Computed values

At the r²SCAN level, V4AlC2S (P-6m2, no. 187) shows a shear modulus of 135 GPa, a Young's modulus of 328 GPa, a Poisson ratio of 0.21, a density of 5.15 g/cm³, a hydrostatic bulk modulus of 191 GPa and a universal anisotropy index of 0.14.
According to r²SCAN, ScRuAl2 (P2_1/m, no. 11) has a shear modulus of 50.6 GPa, a Young's modulus of 133 GPa, a Poisson ratio of 0.31, a density of 4.97 g/cm³, a hydrostatic bulk modulus of 117 GPa and a universal anisotropy index of 1.1.
At the r²SCAN level, La2TiRh4As3 (P-4m2, no. 115) shows a shear modulus of 50.0 GPa, a Young's modulus of 134 GPa, a Poisson ratio of 0.34, a density of 8.63 g/cm³, a hydrostatic bulk modulus of 143 GPa and a universal anisotropy index of 0.38.
At the r²SCAN level, PrMgPt (P-62m) shows a shear modulus of 24.8 GPa, a Young's modulus of 67.5 GPa, a Poisson ratio of 0.36, a density of 8.68 g/cm³, a hydrostatic bulk modulus of 80.5 GPa and a universal anisotropy index of 0.31.